Computed values

With DFT (PBEsol), we obtain for Ir₂LaSi₂ (space group Fmmm) (remark: doubtful: it relaxed to a cell whose proportions differ from the given one's by over 8%) an average DOS within approximately ±0.4 eV of the Fermi level of 0.385 states/eV per atom. Calculations on CuBiO3 (space group Pnma) with DFT (r2SCAN) yield an average DOS within approximately ±0.4 eV of the Fermi level of 0.399 states/eV per atom.